Computed values

Crystal, Symmetry, Case, Method, Largest displacement magnitude among host-lattice atoms [Å]
copper oxide (CuO), No. 131, "neutral O self-interstitial, 32-atom cell", DFT (PBEsol), 0.679
ordered Ga₀.₇₅Al₀.₂₅N, No. 215, "neutral interstitial H, 32-atom cell", DFT (PBEsol), 0.180
ordered Si₀.₅Ge₂.₅N₄, No. 6, "neutral interstitial Cu, 28-atom cell", r2SCAN meta-GGA, 0.412
platinum zinc phosphide (Pt₅ZnP), No. 123, "neutral Pt self-interstitial, 28-atom cell", DFT (PBE), 1.671
SiO₂, No. 1, "neutral interstitial Li, 24-atom cell", DFT (PBEsol), 0.174
LaY, R3m, "neutral C interstitial, 24-atom cell", r2SCAN meta-GGA, 0.136
GaP, R-3m, "neutral H interstitial, 28-atom cell", DFT-LDA, 0.429
GaAlPAs, No. 25, "neutral Al self-interstitial, 32-atom cell", DFT (PBEsol), 0.335
ZrSiC₂, No. 160, "neutral C self-interstitial, 28-atom cell", DFT (PBE), 0.543
Zr4GeSb7, Pm, "neutral Sb interstitial, 24-atom cell", r2SCAN meta-GGA, 2.237
Ba-Fe-Al compound BaFe₂Al₉, No. 191, "neutral Ba self-interstitial, 24-atom cell", DFT (PBEsol), 1.286
lanthanum yttrium tantalum oxide (LaYTa₂O₈), No. 3, "neutral La self-interstitial, 24-atom cell", DFT (PBE), 0.969
lautite (CuAsS), -, "neutral Cu self-interstitial, 24-atom cell", r2SCAN meta-GGA, 0.138
SnSi2Ge3, Cm, "neutral H interstitial, 36-atom cell", DFT (PBEsol), 0.550
tungsten molybdenum nitride (W₂MoN₃), No. 155, "neutral interstitial B, 24-atom cell", DFT (PBEsol), 0.726
WC-type TaC, -, "neutral interstitial H, 36-atom cell", DFT-LDA, 0.045